Simulation summary

amorphous Ga2O3, Ga atom (bonded to 5 O; 3.42 Å from the defect) at an O vacancy holding one H (charge -1; as H on metal; the missing O was bonded to 3 Ga; nearest metals Ga at 1.4 Å, Ga at 1.5 Å, Ga at 2.6 Å, Ga at 2.8 Å and Ga at 3.4 Å) by LAK on r2SCAN geometries (remark: such values missed their lab check; a learned potential made the glass; the structure isn't a minimum in HSE06; metals trap two of the electrons) => gallium-71 quadrupolar coupling C_Q -9.2 MHz
a-In-Ga-O (cation ratio In:Ga = 1:2), Ga atom (bonded to 4 O; 3.84 Å from the defect) at an O vacancy holding one H (charge -1; as H on metal; the missing O was bonded to 1 In and 2 Ga; nearest metals Ga at 1.8 Å, In at 2.1 Å, Ga at 2.4 Å, In at 3.0 Å and Ga at 3.6 Å) by r²SCAN (remark: such values missed their lab check; a learned potential made the glass; it may ionize in a larger cell; metals trap two of the electrons, and in HSE06 such forms are almost never as stable as charge +1) => gallium-71 quadrupolar coupling C_Q -16.4 MHz, asymmetry parameter of the nuclear quadrupole interaction 0.87
a-Ga-Zn-O (cation ratio Ga:Zn = 1:1), Ga atom (bonded to 4 O; 3.41 Å from the defect) at an O vacancy holding two H (charge 0; as two H on metals; the missing O was bonded to 2 Ga and 1 Zn; nearest metals Ga at 1.8 Å, Ga at 1.9 Å, Zn at 2.4 Å, Zn at 2.6 Å and Ga at 3.4 Å) by r²SCAN (remark: such values missed their lab check; a learned potential made the glass; includes a lasting rearrangement of the glass) => gallium-71 quadrupolar coupling C_Q 23.4 MHz, asymmetry parameter of the nuclear quadrupole interaction 0.53
a-Ga-Zn-O (cation ratio Ga:Zn = 5:1), Ga atom (bonded to 4 O and 1 H; to 4 O without the defect; 1.82 Å from the defect) at an O vacancy holding two H (charge 0; as two H on metals; the missing O was bonded to 3 Ga; nearest metals Ga at 1.7 Å, Ga at 1.9 Å, Ga at 2.1 Å, Zn at 2.9 Å and Ga at 3.0 Å) by r²SCAN (remark: such values missed their lab check; a learned potential made the glass) => gallium-71 quadrupolar coupling C_Q 15.1 MHz, asymmetry parameter of the nuclear quadrupole interaction 0.64
amorphous mixed oxide of indium, gallium and zinc in the atomic proportions 2:3:1, Ga atom (bonded to 4 O; to 5 O without the defect; 2.13 Å from the defect) at interstitial H (charge -1; as a hydroxyl; nearest metals Ga at 2.1 Å, Ga at 2.3 Å, In at 2.4 Å, Zn at 2.7 Å and Zn at 3.2 Å) by HSE06 on r2SCAN geometries (remark: such values missed their lab check; a learned potential made the glass; the structure isn't a minimum in HSE06; metals trap two of the electrons, and in HSE06 such forms are almost never as stable as charge +1) => gallium-71 quadrupolar coupling C_Q 24.4 MHz
a-In-Ga-O (cation ratio In:Ga = 1:5), Ga atom (with a share of the trapped electrons; neighbours O at 1.89, 1.89 and 1.93 Å; H at 2.02 Å; nearest metal In at 2.70 Å; 1.59 Å from the defect) at an O vacancy holding one H (charge -1; as H on metal; the missing O was bonded to 1 In and 2 Ga; nearest metals Ga at 1.6 Å, Ga at 2.0 Å, In at 2.2 Å, Ga at 3.3 Å and Ga at 3.3 Å) by r²SCAN (remark: such values missed their lab check; a learned potential made the glass; metals trap two of the electrons, and in HSE06 such forms are almost never as stable as charge +1) => gallium-71 quadrupolar coupling C_Q 24.5 MHz, asymmetry parameter of the nuclear quadrupole interaction 0.14
amorphous Ga-Zn oxide (Ga:Zn = 2:1), Ga atom (bonded to 4 O; 2.33 Å from the defect) at interstitial H (charge +1; as a hydroxyl; nearest metals Ga at 2.3 Å, Ga at 2.4 Å, Ga at 2.6 Å, Zn at 2.6 Å and Zn at 3.0 Å) by HSE06 on r2SCAN geometries (remark: such values missed their lab check; a learned potential made the glass) => gallium-71 quadrupolar coupling C_Q 14.9 MHz
amorphous mixed oxide of indium, gallium and zinc in the atomic proportions 3:2:1, Ga atom (bonded to 4 O; 3.07 Å from the defect) at an O vacancy holding one H (charge +1; as H on metal; the missing O was bonded to 1 In, 1 Ga and 1 Zn; nearest metals Ga at 1.8 Å, In at 2.1 Å, Zn at 2.3 Å, Ga at 3.1 Å and In at 3.7 Å) by r²SCAN (remark: such values missed their lab check; a learned potential made the glass) => gallium-71 quadrupolar coupling C_Q -20.9 MHz, asymmetry parameter of the nuclear quadrupole interaction 0.67